OH-terminated amorphous Ta2O5 (4.7 OH nm⁻²), reaction O-H* + Hf(NMe2)4 → O-Hf(NMe2)3* + HNMe2 (Hf(NMe2)4 = tetrakis(dimethylamido)hafnium) at a full inhibitor layer of trimethoxy(propyl)silane (bound by Si(nPr)(OMe)3 + H* → SiC5H13O2* + CH4O; 1.6 per nm²), less one molecule per cell,, 1.27 nm² cell
functional: r2SCAN+rVV10
remark: an unconfirmed saddle; one patch of a glass that a learned potential made; the slab has a lower form
reacting H-N distance at the transition state: 1.83 Å
reacting Hf-O distance at the transition state: 2.32 Å
reacting O-H distance at the transition state: 1.00 Å
reacting Hf-N distance at the transition state: 2.10 Å

β-Si3N4(0001) slab carrying 6.0 OH and 6.0 NH surface groups per nm², reaction N-H* + Hf(NMe2)4 → N-Hf(NMe2)3* + HNMe2 (Hf(NMe2)4 = tetrakis(dimethylamido)hafnium) at a full inhibitor layer of (dimethylamino)trimethylsilane (bound by SiMe3(NMe2) + H* → SiC3H9* + C2H7N; 2.0 per nm²), less one molecule per cell,, 1.50 nm² cell
functional: r2SCAN+rVV10
remark: an unconfirmed saddle; other bonds change too; the slab has a lower form
reacting H-N distance at the transition state (shorter of two): 1.30 Å
reacting H-N distance at the transition state (longer of two): 1.39 Å
reacting Hf-N distance at the transition state (shorter of two): 2.23 Å
reacting Hf-N distance at the transition state (longer of two): 3.83 Å

hydroxylated monoclinic ZrO2(-111), with 4.5 bridging OH per nm², reaction [C4H10O3P]H* + Hf(NMe2)4 → [C4H10O3P]Hf(NMe2)3* + HNMe2 (Hf(NMe2)4 = tetrakis(dimethylamido)hafnium) at a full inhibitor layer of butylphosphonic acid (bound by BuPO3H2 + OH* → PC4H10O3* + H2O; 4.5 per nm²), 1.33 nm² cell
functional: r2SCAN+rVV10
remark: an unconfirmed saddle; the reference layer relaxed to a lower form
reacting H-N distance at the transition state: 1.06 Å
reacting Hf-O distance at the transition state: 3.19 Å
reacting O-H distance at the transition state: 1.61 Å
reacting Hf-N distance at the transition state: 2.25 Å

bare ruthenium(0001), reaction [C4H9N]H* + Hf(NMe2)4 → [C4H9N]Hf(NMe2)3* + HNMe2 (Hf(NMe2)4 = tetrakis(dimethylamido)hafnium) at a full inhibitor layer of butylamine (bound by BuNH2 → C4H10N* + ½ H2; 2.5 per nm²), 1.57 nm² cell
functional: r2SCAN+rVV10
remark: an unconfirmed saddle
reacting H-N distance at the transition state (shorter of two): 1.30 Å
reacting H-N distance at the transition state (longer of two): 1.31 Å
reacting Hf-N distance at the transition state (shorter of two): 2.27 Å
reacting Hf-N distance at the transition state (longer of two): 2.30 Å

methylated amorphous SiO2 with 2.8 Si-CH3/nm² and 1.4 OH/nm² (model of SiOCH), reaction O-H* + SiH2(NEt2)2 → O-SiH2(NEt2)* + HNEt2 (SiH2(NEt2)2 = bis(diethylamino)silane) at a full inhibitor layer of (dimethylamino)trimethylsilane (bound by SiMe3(NMe2) + H* → SiC3H9* + C2H7N; 0.7 per nm²), 1.45 nm² cell
functional: r2SCAN+rVV10
remark: an unconfirmed saddle; one patch of a glass that a learned potential made; the slab may have a lower form
reacting H-N distance at the transition state: 1.05 Å
reacting Si-O distance at the transition state: 2.34 Å
reacting O-H distance at the transition state: 1.63 Å
reacting Si-N distance at the transition state: 1.88 Å

OH-terminated amorphous Al2O3 (7.2 OH nm⁻²), reaction [C6H5N]H* + Mo(NtBu)2(NMe2)2 → [C6H5N]Mo(NtBu)2(NMe2)* + HNMe2 (Mo(NtBu)2(NMe2)2 = bis(tert-butylimido)bis(dimethylamido)molybdenum) at a full inhibitor layer of aniline (bound by aniline + OH* → C6H6N* + H2O; 4.5 per nm²), less one molecule per cell,, 1.11 nm² cell
functional: r2SCAN+rVV10
remark: one patch of a glass that a learned potential made; the slab has a lower form
reacting H-N distance at the transition state (shorter of two): 1.05 Å
reacting H-N distance at the transition state (longer of two): 1.83 Å
reacting Mo-N distance at the transition state (shorter of two): 2.18 Å
reacting Mo-N distance at the transition state (longer of two): 2.72 Å

OH-terminated amorphous HfO2 (6.7 OH nm⁻²), reaction O-H* + HfCp(NMe2)3 → O-Hf(C5H5)(NMe2)2* + HNMe2 (HfCp(NMe2)3 = (cyclopentadienyl)tris(dimethylamido)hafnium) at a full inhibitor layer of pyrrole (bound by pyrrole + OH* → C4H4N* + H2O; 3.3 per nm²), 1.19 nm² cell
functional: r2SCAN+rVV10
remark: one patch of a glass that a learned potential made
reacting H-N distance at the transition state: 1.20 Å
reacting Hf-O distance at the transition state: 3.38 Å
reacting O-H distance at the transition state: 1.30 Å
reacting Hf-N distance at the transition state: 2.16 Å

wurtzite-type CoO(0001) surface with a bridging OH coverage of 5.7 nm⁻² (model of the native oxide of Co), reaction O-H* + Hf(NMe2)4 → O-Hf(NMe2)3* + HNMe2 (Hf(NMe2)4 = tetrakis(dimethylamido)hafnium) at a full inhibitor layer of aniline (bound by aniline + OH* → C6H6N* + H2O; 3.6 per nm²), less one molecule per cell,, 1.40 nm² cell
functional: r2SCAN+rVV10
remark: the reference layer relaxed to a lower form
reacting H-N distance at the transition state: 1.34 Å
reacting Hf-O distance at the transition state: 2.15 Å
reacting O-H distance at the transition state: 1.18 Å
reacting Hf-N distance at the transition state: 2.27 Å